First-principles data

According to DFT (PBEsol), the (11-20) surface of Ru5Ni3 (P3m1) (4.0 Å film) has a mean distance to the nearest neighbour of 2.386 Å, a distance between the film's outermost nuclei of 2.493 Å and a shortest distance between two atoms of 2.265 Å.

According to SevenNet-0 (machine-learned potential), tetragonal CoSrSi (P4/nmm, tetragonal) (remark: doubtful: it relaxed to a cell whose proportions differ from the given one's by over 8%) has a shear modulus (Hill average) of 20.74 GPa, a Young's modulus (Hill average) of 52.66 GPa, an elastic constant C11 of 98.94 GPa, an elastic constant C12 of 28.76 GPa, an elastic constant C13 of 25.19 GPa and an elastic constant C33 of 34.72 GPa.

According to DFT (r2SCAN), a neutral Ga-on-Ti antisite (14-fold site) in Ti4GaC2 (Cmcm) (42-atom cell) has a largest shift of a host atom of 0.118 Å.

At the DFT (PBEsol) level, a (010) slab of monoclinic Ag3Ni2PtO6 (C2/m, monoclinic) (t_film = 4.5 Å) shows a density of states within about 0.2 eV of the Fermi level of 0.422 states/eV per atom, a spin polarisation near the Fermi level of 18.37 % and a largest spin moment on one atom of 0.958 μB.

At the N12-SX level, a (110) slab of cubic SrBaSi (F-43m, cubic) (t_film = 10.9 Å) shows a calculated band gap of 0.51 eV.

At the DFT (LDA) level, orthorhombic SnHfGe2O8 (Cmmm, orthorhombic) shows a mean electronic relative permittivity of 4.482 and a long-wavelength refractive index (mean over directions) of 2.117.

At the PET-OMat-S (machine-learned potential) level, monoclinic TiK2Br4I2 (C2/m, monoclinic) shows a lowest optical phonon at the zone centre (negative if imaginary) of -26.64 cm⁻¹.

At the r2SCAN+rVV10+SOC level, a neutral V_Zr center (site 4 of 5) in tetragonal Al3Zr12Sc (P4/mmm, tetragonal) (supercell of 32 atoms) shows a density of states within about 0.4 eV of the Fermi level of 1.001 states/eV per atom.

At the DFT (LDA) level, Nb substituting for Ge in ilmenite-type ZnGeO3 (R-3) (1 in 8) (remark: doubtful: it includes the strain energy of another functional's geometry) shows a substitution energy of -1.22 eV.

According to DFT (r2SCAN), cubic In2AuPd (Fm-3m, cubic) has a formation energy of -0.32 eV/atom.

According to hybrid DFT (HSE06), an Al_In center in monoclinic NbInO4 (1 out of 4) has a calculated widest gap near the Fermi level of 4.828 eV and a calculated gap between filled and empty levels of 4.828 eV.

According to hybrid DFT (HSE06), CoPt4Cu7 (P2/m) has a calculated band gap of 0.00 eV.

According to DFT (PBEsol), a neutral V_O center (2-fold site) in a sheet of CuSO4 (supercell of 24 atoms) (remark: doubtful) has an electron affinity of 6.77 eV.

According to CAM-B3LYP, Bi substituting for Se (site 2 of 2) in SeO2 (Pmc21) (1 in 8) (remark: doubtful) has a calculated widest gap near the Fermi level of 5.216 eV.

According to PET-OMat-S (machine-learned potential), tetragonal Cu2PtCo (I4/mmm, tetragonal) has a bulk modulus of 168 GPa.

According to hybrid DFT (HSE06), a film, in (110) orientation, of Ni4PtFeMn4 (thickness ≈ 9 Å, indices referred to the ordered cell, Cr substituted for the outermost Mn) has a density of states within about 0.2 eV of the Fermi level of 0.251 states/eV per atom, a spin polarisation near the Fermi level of 0.59 % and a largest spin moment on one atom of 4.153 μB.

According to DFT (PBEsol), a P_Te center (next to 1 Pd, 2 Pt and 1 Se) in monoclinic PdPtTe2Se2 (Pc, monoclinic) (1 out of 8) has a lattice constant a of 6.351 Å, a lattice constant b of 6.284 Å, a lattice constant c of 6.294 Å, a mean distance from the doped site to its 4 nearest neighbours of 2.444 Å and a change in volume per atom of -2.169 %.

According to DFT (r2SCAN), Ga substituting for Si (site 6 of 9) in Sn2Si9C (P3m1) (1 in 27) has a density of states within about 0.4 eV of the Fermi level of 0.069 states/eV per atom.

According to r2SCAN+rVV10, orthorhombic ordered Zr3Se1.5S0.5 (Amm2, orthorhombic) (remark: doubtful: it includes the strain energy of another functional's geometry) has a formation energy of -1.29 eV/atom.

According to DFT (PBEsol), orthorhombic Pb4Ag (Ccce, orthorhombic) has a density of states within about 0.4 eV of the Fermi level of 0.458 states/eV per atom.

At the DFT (r2SCAN) level, a (010) slab of orthorhombic Ag5IrSc6 (Cmmm, orthorhombic) (t_film = 7.1 Å) shows a surface energy of 1.22 J/m2.

At the r2SCAN+SOC level, a (100) slab of tetragonal Au2ThSi2 (I4/mmm, tetragonal) (t_film = 8.6 Å) (remark: doubtful: it includes the strain energy of another functional's geometry) shows a surface energy of 1.23 J/m2.

According to DFT (LDA), ZrVN2 (P4/mmm) has a net magnetic moment of 0.22 μB/atom.

At the DFT (PBEsol) level, a Na_Si center in AlB2-type YSi2 (x_Na = 6.25%) (remark: doubtful) shows a density of states within about 0.4 eV of the Fermi level of 0.477 states/eV per atom.

At the DFT (PBEsol) level, a neutral O vacancy (next to 1 In and 2 Sn) in In2Ga2SnO8 (C2/m) (39-atom cell, from the pure elements) shows a formation energy of 3.62 eV.

According to DFT (PBEsol), ZrNbFe3Co (R3m) (remark: not the ground state; doubtful) has a largest spin moment on one atom of 1.011 μB and an energy of mixing from ZrNbCo4 and ZrNbFe4 in the F-43m structure of 0.334 meV/atom.

At the DFT (PBEsol) level, tetragonal PdKCsH4 (I-4m2, tetragonal) (remark: doubtful) shows a hole mass (harmonic mean over directions) of 7.370 m_e.

According to DFT (r2SCAN), a F_O center (site 1 of 3) in rhombohedral Nb4Ba5LiO15 (R-3m, rhombohedral) (1 out of 15) has a density of states within about 0.4 eV of the Fermi level of 0.203 states/eV per atom.

At the DFT (PBEsol) level, monoclinic Pb2HgBr4 (C2/m, monoclinic) (remark: without LO-TO splitting) shows a highest zone-center phonon frequency of 123 cm-1.

According to DFT (LDA), a (100) slab of orthorhombic Al2Ni3 (Fdd2, orthorhombic) (t_film = 4.2 Å) (remark: doubtful: it includes the strain energy of another functional's geometry) has a surface energy of 2.32 J/m2.

According to r2SCAN+SOC, tetragonal CuBaPS4 (I-4, tetragonal) has a calculated smallest direct gap of 2.443 eV.

According to PET-OMAD-S (machine-learned potential), monoclinic Al4CuPt (C2/m, monoclinic) has a formation energy of -0.51 eV/atom.